crystal & space group & functional & volume per atom [A^3/atom] \\
\hline
tetragonal Mg2PtSi2 & #127 & mBEEF & 16.4 \\